{"formula": "intermetallic NbPd2(100) surface", "sg": "I4/mmm", "case": "5.0 Å film", "xc": "r2SCAN meta-GGA", "N(E) within ~0.2 eV of EF [states/eV per atom]": 0.622}
{"formula": "W2Mo2S3Te5", "sg": "P3m1", "case": "substitutional antimony on the sulfur site (site 3 of 3), 1 in 12", "xc": "rVV10", "remark": "doubtful: the moment doesn't fit the electron count, so bands are partly filled on this k-mesh", "total magnetization of the cell [Bohr magnetons]": 0.531, "largest atomic spin magnetic moment [Bohr magnetons]": 0.075}
{"formula": "In3Ga3PSb5", "sg": "Cm", "case": "neutral phosphorus on the antimony site (site 4 of 5), 36-atom cell, from the pure elements", "xc": "DFT (PBEsol)", "formation energy E_f [eV]": -0.29}
{"formula": "Mg4ZnSTe2Se2", "sg": "P1", "xc": "SevenNet-l3i5 (machine-learned potential)", "average volume per atom [Å³/atom]": 28.1}
{"formula": "AgCd2GaSe4", "sg": "Cm", "case": "(010) surface, 10.4 Å film", "xc": "DFT (PBEsol)", "surface energy [J/m2]": 0.26}
{"formula": "CuGe3As4", "sg": "Pmn21", "case": "substitutional gallium on the arsenic site (site 1 of 3), 1 in 16", "xc": "vdW-DF2", "remark": "doubtful: it includes the strain energy of another functional's geometry", "substitution energy [eV]": -0.69}
{"formula": "Rh2Te", "sg": "P31m", "case": "neutral Te vacancy (site 2 of 2), 27-atom cell, Rh-rich", "xc": "r2SCAN meta-GGA", "formation energy E_f [eV]": 2.59}
{"formula": "intermetallic Ca5Au4In(110) surface", "sg": "P4/mmm", "case": "10.1 Å film", "xc": "HSE06 hybrid DFT", "work function φ [eV]": 2.90}
{"formula": "BaZn2AsSb", "sg": "P4/nmm", "case": "(100) surface, 4.8 Å film", "xc": "DFT (PBEsol)", "work function φ [eV]": 3.89}
{"formula": "Ge2MnSe4", "sg": "R-3m", "case": "substitutional aluminum on the manganese site, 1 in 4", "xc": "r²SCAN+rVV10", "N(E) within ~0.4 eV of EF [states/eV per atom]": 0.305, "spin polarisation in the vicinity of the Fermi level [%]": 34.27, "total magnetization of the cell [Bohr magnetons]": 10.37, "largest atomic spin magnetic moment [Bohr magnetons]": 3.862}
{"formula": "cesium magnesium chloride (Cs2MgCl4)", "sg": "I4/mmm", "case": "(100) surface, 10.1 Å film", "xc": "DFT (PBEsol)", "ionisation energy [eV]": 5.71}
{"formula": "Cd4HgS3Se2(010) surface", "sg": "R3m", "case": "8.4 Å film", "xc": "vdW-DF2", "E_vac − E_CBM [eV]": 4.46}
{"formula": "rubidium potassium copper arsenide (RbK3Cu2As2)", "sg": "Pm", "case": "neutral vacancy on the rubidium sublattice, 32-atom cell", "xc": "r2SCAN meta-GGA", "remark": "doubtful: the moment doesn't fit the electron count, so bands are partly filled on this k-mesh", "total magnetization of the cell [Bohr magnetons]": 0.534, "largest atomic spin magnetic moment [Bohr magnetons]": 0.056}
{"formula": "intermetallic Mg4HfAg5", "sg": "P4/mmm", "xc": "r²SCAN+SOC", "N(E) within ~0.2 eV of EF [states/eV per atom]": 0.440}
{"formula": "intermetallic FePtNi(001) surface", "sg": "C2", "case": "10.6 Å film", "xc": "HSE06 hybrid DFT", "calculated band gap [eV]": 0.00}
{"formula": "vanadium zinc aluminum carbide (V4ZnAlC2)", "sg": "P-6m2", "case": "(11-20) surface, 5.8 Å film", "xc": "HSE06 hybrid DFT", "remark": "doubtful: it includes the strain energy of another functional's geometry", "surface energy [J/m2]": 2.85}
{"formula": "HfZr2TiSi8", "sg": "Amm2", "case": "neutral Zr vacancy, 36-atom cell, from the pure elements", "xc": "r²SCAN+SOC", "remark": "doubtful: it includes the strain energy of another functional's geometry", "formation energy E_f [eV]": 3.83}
{"formula": "intermetallic ZrFeCo2", "sg": "C2/m", "case": "neutral vacancy on the zirconium sublattice (20-fold site), 36-atom cell", "xc": "r²SCAN+rVV10", "N(E) within ~0.4 eV of EF [states/eV per atom]": 0.827, "spin polarisation in the vicinity of the Fermi level [%]": -42.15, "total magnetization of the cell [Bohr magnetons]": 42.44, "largest atomic spin magnetic moment [Bohr magnetons]": 2.904}
{"formula": "magnesium chromium nickel oxide (Mg6CrNiO8)", "sg": "P4/mmm", "case": "neutral nickel on the magnesium site (site 2 of 3), 32-atom cell", "xc": "PBEsol+DMFT", "max. long-lived d moment (PM state) [Bohr magnetons]": 3.852, "highest instantaneous on-site magnetic moment of the d electrons [Bohr magnetons]": 3.919}
{"formula": "europium iron phosphide (EuFe2P2)", "sg": "I4/mmm", "xc": "CHGNet 0.3.0 (machine-learned potential)", "remark": "doubtful: it relaxed to a cell whose proportions differ from the given one's by over 8%", "average volume per atom [Å³/atom]": 15.4}
{"formula": "potassium dioxodithiomolybdate (K2MoO2S2)", "sg": "C2/c", "case": "neutral native molybdenum interstitial, 28-atom cell, from the pure elements", "xc": "r2SCAN meta-GGA", "formation energy E_f [eV]": 3.23}
{"formula": "SbSe", "sg": "C2/m", "xc": "r²SCAN+D3(BJ)", "N(E) within ~0.2 eV of EF [states/eV per atom]": 0.072}
{"formula": "In3Ga2Te5", "sg": "C2/m", "case": "neutral Te-on-In antisite (site 2 of 2), 30-atom cell", "xc": "r2SCAN meta-GGA", "average outward movement of the atoms coordinating the defect site [Å]": 0.096, "maximum host-atom displacement Δr_max [Å]": 0.148}
{"formula": "Pd3Ag", "sg": "P63/mmc", "xc": "r2SCAN meta-GGA", "N(E) within ~0.2 eV of EF [states/eV per atom]": 1.135}